At the r²SCAN level, a neutral Sb-on-Pd antisite (site 1 of 3) in Ba2MgPd4Sb3 (P-4m2) (40-atom cell) shows an average outward breathing displacement of the defect's nearest neighbours of 0.271 angstrom and a maximum atomic displacement in the host lattice of 0.275 angstrom.
According to DFT-LDA, cadmium(II) sulfide(001) surface (P4<sub>2</sub>/mnm, #136) (10.4 Å slab) (remark: doubtful: it includes the strain energy of another functional's geometry) has a surface energy σ of 0.5 J m-2.
According to r²SCAN, Ta<sub>Zr</sub> (site 3 of 3) in NbZrCN (P3m1, #156) (1/12 substitution) has a cell parameter a of 3.127 angstrom, a c lattice constant of 16.58 angstrom, a mean dopant-site bond length (CN = 6) of 2.246 angstrom and a lattice volume change on a per-atom basis of -0.608 %.
At the HSEsol level, NiCo<sub>4</sub>Fe<sub>5</sub>(110) surface (P4/m, #83) (8.8 Å slab) shows a calculated band gap of 0.0 eV.
According to PET-OMat-S (machine-learned potential), neutral V<sub>Ga</sub> (site 3 of 4) in ordered In<sub>0.2</sub>Ga<sub>0.8</sub>As<sub>0.8</sub>Sb<sub>0.2</sub> (Cm, #8) (vs. pure elements, 30 atoms/cell) has a formation energy of 2.8 eV.
According to r²SCAN, Pb<sub>3</sub>Mg<sub>2</sub>Se<sub>3</sub>TeS (Imm2, #44) has a calculated band gap of 1.1 eV.
At the r²SCAN level, a neutral Zr interstitial in Sc3ZrSb2 (P-4m2) (24-atom cell, from the pure elements) (remark: doubtful: a label or description may not fit the structure that was computed) shows a formation energy of 3.2 eV.
At the GGA-PBEsol level, RhSc<sub>5</sub>Mg<sub>4</sub> (P4/mmm, #123) shows an enthalpy of formation of -0.2 eV/atom.